Calculated properties

Compound  Space group  Case  Functional  Result
LiCuSc2Se4  I-42m  under +5.4% shear between [100] and [001]  DFT-PBEsol  static dielectric constant 10
ZnPt2Si2  C2/m  -  DFT-PBEsol  lowest optical phonon at the zone centre (negative if imaginary) 60.51 cm⁻¹; electron-phonon coupling constant λ 0.406; electrons' mean free path at 300 K 8.380 nm